1. otherwise hydrogen-covered silicon (110) face, band of the bend of SiH bonded to three Si (4 modes per cell) at the reacting site after the step SiH3Cl(g) → SiH3* + Cl* (at two bonded surface atoms (bare Si and bare Si)), 1.3 nm² cell: r2SCAN+rVV10 (remark: the product may have lower forms) mean harmonic wavenumber weighted by IR intensity 639 cm^-1, harmonic wavenumber with deuterium substituted for hydrogen 468 cm^-1
2. amorphous SiO₂ surface carrying 4.1 × 10¹⁴ OH/cm², band of the symmetric Si-Cl stretch of Cl bonded to Si (mixed with the skeletal bend at SiH bonded to two Cl and O; one mode per cell) at the reacting site before the step O-SiHCl2* + H2O → O-SiHCl(OH)* + HCl (earlier: SiHCl3 binds at O-H and loses Cl as HCl), 1.5 nm² cell: r2SCAN+rVV10 (remark: such values missed their lab check in r2SCAN+rVV10; one small patch, and a learned potential made the glass; less sure, as it couples to atoms that were held) harmonic wavenumber 503 cm^-1, harmonic wavenumber with deuterium substituted for hydrogen 495 cm^-1